First-principles data

Crystal; Case; Functional; Remark; Result
gas-phase dissociation Sb(OMe)2 → Sb(OMe) + OCH3; -; B2GP-PLYP-D3(BJ)//ωB97X-D3(BJ); not checked against measurements; bond dissociation energy at 0 K 2.88 eV
an isolated pair of neutral As and Lu atoms; lowest electronic state found, relative to the separate atoms; scalar-relativistic MP2; not checked against measurements; "interaction energy (1.2 Å apart) 72.43 eV; interaction energy (1.3 Å apart) 46.05 eV; interaction energy (1.4 Å apart) 29.36 eV; interaction energy (1.5 Å apart) 18.78 eV; interaction energy (1.6 Å apart) 11.57 eV; interaction energy (1.8 Å apart) 2.922 eV"